First-principles data

Q: What does DFT (LDA) give for a Pt_Ta center in rhombohedral TaLaBa2O6 (space group R-3) (sublattice concentration 1/4)?
A: The total magnetization of the cell is 0.999 Bohr magnetons and the maximum local spin moment is 0.409 Bohr magnetons.

Q: What does r2SCAN+rVV10 give for a Pb_Au center in tetragonal AuK5O2Te (space group P4/mmm) (sublattice concentration 1/4)?
A: The total magnetization of the cell is 1 Bohr magnetons and the maximum local spin moment is 0.068 Bohr magnetons.

Q: What does DFT (PBEsol) give for a neutral V_Br center (next to 1 Ca and 2 Pb) in a sheet of Pb2CaBr6 (27-atom supercell)?
A: The total magnetization of the cell is 1 Bohr magnetons and the maximum local spin moment is 0.168 Bohr magnetons.

Q: What does WC give for Ge substituting for Al in Na3AlF6 (space group P21/c) (1 in 4)?
A: The total magnetization of the cell is 1 Bohr magnetons and the maximum local spin moment is 0.360 Bohr magnetons.

Task: estimate the TASK result for an In_S center (site 1 of 3) in monoclinic HfS3 (space group P21/m) (4.17% In doping) (remark: doubtful).
Answer: total magnetization of the cell 0.333 Bohr magnetons and maximum local spin moment 0.029 Bohr magnetons

Task: estimate the DFT (PBEsol) result for a neutral V_In center in tetragonal InFrO2 (space group I-42d) (32-atom supercell).
Answer: total magnetization of the cell 3 Bohr magnetons and maximum local spin moment 0.562 Bohr magnetons

Task: estimate the DFT (LDA) result for a Zn_Ga center (site 1 of 3) in monoclinic AlGa3N3P (space group Pm) (sublattice concentration 1/12) (remark: doubtful).
Answer: total magnetization of the cell 0.074 Bohr magnetons and maximum local spin moment 0.008 Bohr magnetons

Q: What does r2SCAN+rVV10 give for a Fe_Co center in double perovskite ReCoBa2O6 (sublattice concentration 1/4) (remark: not the ground state; doubtful)?
A: The total magnetization of the cell is 9 Bohr magnetons and the maximum local spin moment is 3.864 Bohr magnetons.

Task: estimate the DFT (PBEsol) result for a neutral V_Pb center (site 2 of 3) in trigonal Pb6S5Te (space group P-3m1) (36-atom supercell) (remark: doubtful).
Answer: total magnetization of the cell 0.396 Bohr magnetons and maximum local spin moment 0.017 Bohr magnetons

Task: estimate the r2SCAN+D4 result for In substituting for Si in SiS2 (space group P21/c) (1 in 12).
Answer: total magnetization of the cell 1 Bohr magnetons and maximum local spin moment 0.159 Bohr magnetons

Task: estimate the WC result for Ru substituting for Be in BeO (space group P42/mnm) (1 in 16).
Answer: total magnetization of the cell 2 Bohr magnetons and maximum local spin moment 1.405 Bohr magnetons

Q: What does r2SCAN+rVV10 give for a neutral Cl_Mn center in cubic MnCsCl3 (30-atom supercell)?
A: The total magnetization of the cell is 2 Bohr magnetons and the maximum local spin moment is 4.459 Bohr magnetons.

Q: What does DFT (r2SCAN) give for Ra substituting for K (site 3 of 3) in K2SO3 (space group P-3m1) (1 in 12)?
A: The total magnetization of the cell is 1 Bohr magnetons and the maximum local spin moment is 0.085 Bohr magnetons.

Q: What does DFT (PBEsol) give for a Te_Cl center (site 2 of 2) in monoclinic AuRb4ICl2 (space group P2/m) (sublattice concentration 1/8)?
A: The total magnetization of the cell is 1 Bohr magnetons and the maximum local spin moment is 0.717 Bohr magnetons.

Task: estimate the DFT (PBEsol) result for a neutral H_i center in cubic PdRb2H6 (space group Fm-3m) (36-atom supercell).
Answer: total magnetization of the cell 1 Bohr magnetons and maximum local spin moment 0.168 Bohr magnetons

Q: What does DFT (PBEsol) give for a neutral V_Ir center in rhombohedral AlIrF6 (space group R-3) (32-atom supercell)?
A: The total magnetization of the cell is 3 Bohr magnetons and the maximum local spin moment is 0.493 Bohr magnetons.